Simulation summary

H at the Σ5 (310)[001] symmetric tilt grain boundary in fcc Rh, one solute atom per 0.91 nm² by DFT-r2SCAN (remark: this method missed its lab check) → solute trapping energy at the most stable trap site relative to an interstitial site in bulk Rh, negative if trapped -0.36 eV